Calculated properties

HSEsol predicts that skippenite (Bi₂Se₂Te) [R-3m] (uniaxial strain ε = +2.4% along [0001]) has a photon energy at which the absorption coefficient reaches 10 μm⁻¹ of 1.794 eV, an optical reflectivity at a wavelength of 589 nm of 54.93 %, a n(589 nm) of 6.128, an extinction coefficient κ (λ = 589 nm) of 1.892, a n(193 nm) of 0.911 and an extinction coefficient κ (λ = 193 nm) of 1.500.
v2-sregTM predicts that Bi1 Cs4 O5 Sb1 [Cm] has a photon energy at which the absorption coefficient reaches 10 μm⁻¹ of 2.926 eV, an optical reflectivity at a wavelength of 589 nm of 12.24 %, a n(589 nm) of 2.076, an extinction coefficient κ (λ = 589 nm) of 0.000, a n(193 nm) of 1.942 and an extinction coefficient κ (λ = 193 nm) of 0.753.
r²SCANh predicts that SrPbSn₂O₆ (strontium lead tin oxide) [I-42m] (biaxially strained by +3% in the (100) plane) has a photon energy at which the absorption coefficient reaches 10 μm⁻¹ of 4.312 eV, an optical reflectivity at a wavelength of 589 nm of 13.55 %, a n(589 nm) of 2.165, an extinction coefficient κ (λ = 589 nm) of 0.000, a n(193 nm) of 2.273 and an extinction coefficient κ (λ = 193 nm) of 1.074.
DFT-r2SCAN predicts that Ba₂Ga₂O₅ (barium gallium oxide) [Imma] has a photon energy at which the absorption coefficient reaches 10 μm⁻¹ of 4.073 eV, an optical reflectivity at a wavelength of 589 nm of 14.58 %, a n(589 nm) of 2.231, an extinction coefficient κ (λ = 589 nm) of 0.086, a n(193 nm) of 2.348 and an extinction coefficient κ (λ = 193 nm) of 0.587.